With LDA on r²SCAN+rVV10 geometries, we obtain for B-for-Hf substitution at the (010)-plane 180° ferroelectric domain wall in o-phase (Pca2_1) Hf0.5Zr0.5O2 (with the tetragonal pattern reversed and the polar layers in register, which is locally Pbca, cations ordered in planes that alternate along c, charge -1, defect at (0, 0, 0) of the non-polar parent's cell, one defect per 53 Å² of wall) (remark: not checked against measurements; uncorrected for its images' field, which can attract the wall) a defect–domain-wall binding energy (positive = attractive) of 0.180 eV and an abs(ΔE) between the two domains of 0.001 eV. With RPBE//rev-vdW-DF2, we obtain for scission of surface-bound CCHCHCCHO into surface-bound CHCHCCHO and a carbon adatom on Ir(111) (remark: not checked against measurements) a ΔE of reaction with adsorbates at infinite separation of 0.19 eV. Calculations on gaseous ZnCl(NH2) with PBE0-D3(BJ) yield a Zn-Cl bond distance, center to ligand of 2.074 Å, a Zn-N bond distance, center to ligand of 1.801 Å, an intrinsic atomic orbital charge on the central Zn of 1.33 e and a QTAIM charge on the central Zn of 1.08 e. With r²SCAN+rVV10, we obtain for a gain peak (mostly the antisymmetric deformation of CH3 bonded to N) in the infrared difference spectrum (after less before, reacting groups only, field normal to the surface, 20 cm-1 line width) of the step O-H* + SiMe3(NMe2) → O-SiMe2(NMe2)* + CH4 on a-SiO2 terminated by OH at an areal density of 4.1 nm⁻² (1.5 nm² cell) (remark: such values missed their lab check in r2SCAN+rVV10; one small patch, and a learned potential made the glass; noisy force constants; the product may have lower forms) a band position (harmonic approximation) of 1486 cm-1. With DFT-r2SCAN, we obtain for wurtzite AlN with In on 16.7% of the cation sites ((0001) film at +3% biaxial strain, one quasi-random Al40In8N48 cell, lowest unconstrained path found for polarization reversal in 48 formula units) (remark: not checked against measurements) a switching barrier E_b of 77.2 meV per formula unit. With DFT-r2SCAN, we obtain for an In atom (bonded to 6 O; 2.60 Å from the defect) at interstitial H (charge +1; as a hydroxyl; nearest metals Ga at 2.5 Å, In at 2.6 Å, In at 2.8 Å, Zn at 2.8 Å and Ga at 2.8 Å) in amorphous InGaZnO4 (remark: such values missed their lab check, which had only other elements; a learned potential made the glass) an indium-115 quadrupolar coupling C_Q of 162 MHz and a quadrupole asymmetry parameter η of 0.73. With harmonic transition-state theory on r²SCAN+rVV10//rev-vdW-DF2, we obtain for the reaction Al(CH3)3F* + RuF4* → Al(CH3)2F* + Ru(CH3)F4* on Al-terminated RuAl(100) (remark: the same calculation in rev-vdW-DF2 missed its lab check on barriers; the barrier may be too low, as DFT didn't follow the whole path; only an estimate, as no saddle converged) a log10 of the forward rate constant in s⁻¹ at 200 °C, per site at unit coverages of 1.4, a log10 of the forward rate constant in s⁻¹ at 300 °C, per site at unit coverages of 3.5, a log10 of the forward rate constant in s⁻¹ at 400 °C, per site at unit coverages of 4.9 and a log10 of the reverse rate coefficient in s⁻¹ per surface site at 300 °C, for unit coverages of the reacting species of 4.3. With r²SCAN-D4//ωB97X-D3(BJ), we obtain for the gas-phase dissociative ionization e⁻ + InH3(PMe3) → InH3 + PMe3⁺ + 2 e⁻ (remark: not checked against measurements) a thermochemical threshold E_th(0 K) of 8.45 eV.